According to r2SCAN+rVV10, a bilayer of α-In2Se3-type Al2Se3 (fourfold side down) with its upper layer shifted 5/6 of the cell's long diagonal from AbBcA AbBcA stacking (sites lettered from the bottom, anions in capitals, AbBcA BcCaB is at 1/3) (remark: not checked against measurements; rough, as the gap is nearly or fully closed) has an energy relative to AbBcA BcCaB stacking of 40.73 meV per unit cell, an interlayer spacing between the facing atomic planes of 3.663 Å and an electrostatic potential step (vacuum above minus below) of -3809.6 mV.
At the rev-vdW-DF2 level, a bilayer of α-In2Se3-type Al2Te3 (fourfold side down) in AbBcA CaAbC stacking (sites lettered from the bottom, anions in capitals) (remark: not checked against measurements; rough, as the gap is nearly or fully closed; sensitive to the choice of valence shells) shows an energy relative to AbBcA BcCaB stacking of 9.18 meV per unit cell and an interlayer spacing between the facing atomic planes of 3.467 Å.